mBEEF predicts that tetragonal ordered Sc₂Al₀.₅In₀.₅Si₂ (P4/m, no. 83) has a calculated energy band gap of 0.00 eV.
mTASK predicts that tetragonal CaNiN (P4/mmm, no. 123) (+0.8% [001] uniaxial strain) has a calculated energy band gap of 0.00 eV.
DSH gives monoclinic SrCa₄MgSe₆ (C2/m, no. 12) a calculated energy band gap of 3.71 eV.
DD-r²SCANH gives monoclinic Te₂SeSO₈ (Cm, no. 8) (-2.4% [100] uniaxial strain) a calculated energy band gap of 5.01 eV.
evGW0@r²SCAN predicts that triclinic CuAg₃Hg₂Si₂S₈ (P1, no. 1) (at a pressure of 1.5 GPa) has a calculated energy band gap of 1.42 eV.
HISS gives trigonal Cr₄Co₂CAs (P-3m1, no. 164) (in the Cr₄Zn₂CAs lattice) a calculated energy band gap of 0.00 eV.
PBEsol0 predicts that trigonal LaHfSbO₆ (P312, no. 149) (-1% isotropic strain within the (11-20) plane) has a calculated energy band gap of 5.83 eV.
hybrid DFT (HSE06) predicts that triclinic NaSnBr₃ (P1, no. 1) (Cm configuration, 57% heteroatomic pairs) has a calculated energy band gap of 2.61 eV.